Simulation summary

According to r2SCAN, Mn on Nb's site in NbAl3 (I4/mmm) (remark: not checked against measurements) has a defect formation energy of dissolved Mn, chemical potentials fixed by bulk Mn and bulk Nb of 1.34 eV. According to RPBE on rescaled r2SCAN geometries, N bound to the Si vacancy in hexagonal vanadium disilicide (VSi2) (P6222, #180) (1 Si and 3 V around the N atom, energy to form the vacancy counted, N2 gas as the N source, removed Si placed in a pure Si reservoir) (remark: not checked against measurements) has a dissolution energy neglecting zero-point vibrations of 2.83 eV and a solution energy with zero-point vibrational energy (ZPVE) evaluated at the r2SCAN level of 2.84 eV. According to PBE0-D3(BJ) on r2SCAN+rVV10 geometries, one triplet O2 molecule in Y2O3 with an amorphous structure (at the minimum-energy site of one simulation cell, centre 2.32 Å from the closest atom of the guest-free glass, closest contact O···O = 2.40 Å) (remark: not checked against measurements; a learned potential made the glass; bonds of the glass change; the search can miss sites where the gas takes an electron or reacts; the gas is partly an ion, which semilocal DFT favours; some of the gas's spin passes to the glass) has an insertion energy (from the gas phase, negative when bound) of 1.25 eV. According to RPBE on r2SCAN geometries, Cd on N's site in ZrN (Fm-3m) (rich limits set by the pure elements or spontaneous vacancies, ignoring other compounds) (remark: not checked against measurements) has a heat of solution of bulk cadmium at the Zr-rich limit of 6.28 eV and a heat of solution of bulk cadmium at the N-rich limit of 8.25 eV. At the PBEsol on r2SCAN geometries level, a Mn dopant on a C site in Ti<sub>2</sub>CN (I4<sub>1</sub>/amd) (chemically ordered alloy) (remark: not checked against measurements) shows a defect formation energy of dissolved Mn, carbon chemical potential from diamond, Mn from its bulk of 5.50 eV. According to RPBE on r2SCAN geometries, a substitutional La impurity at the Hf site (LaHf) in cubic hafnium carbide (HfC) (Fm-3m, #225) (remark: not checked against measurements) has a defect formation energy of dissolved La, chemical potentials fixed by bulk La and bulk Hf of 4.76 eV. At the optB86b-vdW on r2SCAN geometries level, Os on Ru's site in RuSi (Pm-3m) (rich limits set by the pure elements or spontaneous vacancies, ignoring other compounds) (remark: not checked against measurements) shows a heat of solution of bulk osmium at the Ru-rich limit of 0.03 eV and a heat of solution of bulk osmium at the Si-rich limit of -0.58 eV. At the rev-vdW-DF2 on r2SCAN+rVV10 geometries level, one N2 molecule in ZrSiO4 with an amorphous structure (guest in the most stable position of one cell, its centre 2.44 Å from the nearest atom of the empty glass, nearest guest–host pair N–O at 2.52 Å) (remark: not checked against measurements; a learned potential made the glass; bonds of the glass change) shows an insertion energy (from the gas phase, negative when bound) of 0.41 eV.